Within DFT (r2SCAN), an O atom (bonded to 1 In and 2 Ga at 1.84 to 2.17 Å) in am-InGaZnO4 (sample 8, generated by quenching, no defect introduced) (remark: such values missed their lab check; a learned potential made the glass) is found to have a ¹⁷O C_Q of 4.94 MHz and an EFG tensor asymmetry of 0.53.
Within optB88-vdW//r2SCAN+rVV10, the reaction OH* + phenol → OPh* + H2O on amorphous SiO2 surface bearing 4.1 OH groups per nm² (slab cell with a surface area of 1.45 nm²) (remark: r2SCAN+rVV10 missed its lab check on barriers; one patch of a glass that a learned potential made; the slab has a lower form) is found to have a TS energy relative to separated reactants of 0.20 eV.
Within transition-state theory on HSE06-D3(BJ)//r2SCAN+rVV10, tetrakis(dimethylamido)hafnium adsorbed on a full inhibitor layer of trimethoxy(phenyl)silane (bound by SiPh(OMe)3 + H* → SiC8H11O2* + CH4O; 2.5 per nm²) on amorphous HfO2 surface bearing 6.7 OH groups per nm² (surface cell area 1.19 nm², p = 10 Pa) (remark: not checked against measurements; one patch of a glass that a learned potential made; with estimated vibrations) is found to have a log10 θeq of the intact molecule at 250 °C, neglecting reactions of -7.7.
Within harmonic transition-state theory on r2SCAN+rVV10//rev-vdW-DF2, the elementary step CH3C(C)C(C)CH* + O* → CH2C(C)C(C)CH* + OH* on Ru(10-11) (remark: the same calculation in rev-vdW-DF2 missed its lab check on barriers; the barrier may be too low, as DFT didn't follow the whole path) is found to have a log10 of the forward rate coefficient in s⁻¹ per surface site at 200 °C, for unit coverages of the reactants of -0.4, a log10 of the forward rate coefficient in s⁻¹ per surface site at 300 °C, for unit coverages of the reactants of 1.8, a log10 of the forward rate coefficient in s⁻¹ per surface site at 400 °C, for unit coverages of the reactants of 3.4 and a log10 kb (s⁻¹ per site, unit coverages) at 300 °C of 4.4.
Within r2SCAN+rVV10, the etch step (*Si)2(*SiF)Si• + PF5(g) → (*Si)2(*SiF)SiF + PF4(g) (the dangling bond taking F from PF5) on Si(100)-(2×1), with one F on each dimer atom (1.18 nm² cell) (remark: this method missed its lab check on barriers; includes a rearrangement after desorption; its electronic state is in doubt; semilocal DFT tends to lower or remove radicals' barriers; the path was followed in a higher electronic state) is found to have a largest cumulative energy rise from any state to a later one on the reaction and desorption pathway of 0.66 eV.